DFT results

* reaction Ni(CH2CHCH2)(Cp)* → Ni(CH2CHCH)(Cp)* + H* on Al/Ni-terminated NiAl(110) precovered with 2.1 CH3CH(CH2)CH3 per nm², cell cross-section 0.94 nm^2: rev-vdW-DF2 C-H distance in the transition state (breaking bond) 1.65 Å, magnitude of the transition state's imaginary frequency (rigid slab) 636 cm-1, net Bader charge on the adsorbate in the transition state -0.24 e, zero-point correction to the forward barrier -0.19 eV